First-principles data

Calculations on Ca on Al's site next to La on Al's site in alpha-Al2O3 in R-3c (charge 0, spin 1/2, about C1 symmetry, nucleus: O with 3 Al at 1.86 to 1.96 Å and 1 Ca at 2.47 Å, with the most spin) with HSE06 yield an oxygen-17 hyperfine interaction tensor eigenvalue closest to zero of 16.9 MHz, a ¹⁷O principal hyperfine coupling constant (middle by magnitude) of 17.3 MHz, a ¹⁷O principal hyperfine coupling constant (largest in magnitude) of -219 MHz and a core correction A1c to the ¹⁷O Fermi-contact hyperfine coupling of 66.3 MHz.
Calculations on a C–W defect pair (C(O)–W(Hf)) in baddeleyite-type hafnium dioxide (charge +1, spin 1/2, on the O site with 4 Hf at a mean 2.20 Å, about C1 symmetry, nucleus: O with 1 W at 1.96 Å and 2 Hf at 2.15 to 2.16 Å, 2.62 Å from the atom with the most spin) with HSE06 (remark: this charge is never the stable one) yield an oxygen-17 hyperfine interaction tensor eigenvalue closest to zero of -4.58 MHz, a ¹⁷O principal hyperfine coupling constant (middle by magnitude) of -5.95 MHz, a ¹⁷O principal hyperfine coupling constant (largest in magnitude) of -20.6 MHz and a core correction A1c to the ¹⁷O Fermi-contact hyperfine coupling of 3.73 MHz.
Calculations on a C–Ge defect pair (C(O)–Ge(Ga)) in monoclinic gallia (charge 0, spin 1/2, on the Ga site with 4 O at a mean 1.84 Å and the O site with 3 Ga at a mean 1.87 Å, about C1 symmetry, nucleus: O with 1 Ge at 1.81 Å and 3 Ga at 2.03 to 2.22 Å, 2.96 Å from the atom with the most spin) with HSE06 yield an oxygen-17 hyperfine interaction tensor eigenvalue closest to zero of -4.47 MHz, a ¹⁷O principal hyperfine coupling constant (middle by magnitude) of -4.66 MHz, a ¹⁷O principal hyperfine coupling constant (largest in magnitude) of -10.4 MHz and a core correction A1c to the ¹⁷O Fermi-contact hyperfine coupling of 1.19 MHz.
Calculations on a C–Mg defect pair (C(O)–Mg(Zr)) in monoclinic zirconium oxide in P2₁/c, monoclinic (charge 0, spin 1, on the O site with 3 Zr at a mean 2.09 Å, about C1 symmetry, nucleus: O with 4 Zr at 2.11 to 2.32 Å, 2.61 Å from the atom with the most spin) with HSE06 yield an oxygen-17 hyperfine interaction tensor eigenvalue closest to zero of -10.2 MHz, a ¹⁷O principal hyperfine coupling constant (middle by magnitude) of -10.4 MHz, a ¹⁷O principal hyperfine coupling constant (largest in magnitude) of -19.5 MHz and a core correction A1c to the ¹⁷O Fermi-contact hyperfine coupling of 2.04 MHz.
With HSE06, we obtain for a N–N defect pair (N(O)–N(O)) in cubic yttrium(III) oxide (charge +2, spin 1, about C2 symmetry, nucleus: O with 4 Y at 2.18 to 2.37 Å, 3.45 Å from the atom with the most spin, mean of 2 alike) an oxygen-17 hyperfine interaction tensor eigenvalue closest to zero of 0.09 MHz, a ¹⁷O principal hyperfine coupling constant (middle by magnitude) of 0.27 MHz, a ¹⁷O principal hyperfine coupling constant (largest in magnitude) of -1.83 MHz and a core correction A1c to the ¹⁷O Fermi-contact hyperfine coupling of 0.58 MHz.
With HSE06, we obtain for a La–Ta defect pair (La(Hf)–Ta(Hf)) in ordered Hf₀.₅Zr₀.₅O₂ in Pc, monoclinic (polar orthorhombic phase, Hf and Zr in alternate (001) planes, charge +1, spin 1/2, about C1 symmetry, nucleus: O with 1 O at 2.08 Å, 1 Hf at 2.10 Å, 1 Zr at 2.10 Å and 1 La at 2.32 Å, with the most spin) (remark: a lower, rearranged state exists) an oxygen-17 hyperfine interaction tensor eigenvalue closest to zero of 26.1 MHz, a ¹⁷O principal hyperfine coupling constant (middle by magnitude) of 27.1 MHz, a ¹⁷O principal hyperfine coupling constant (largest in magnitude) of -232 MHz and a core correction A1c to the ¹⁷O Fermi-contact hyperfine coupling of 74.0 MHz.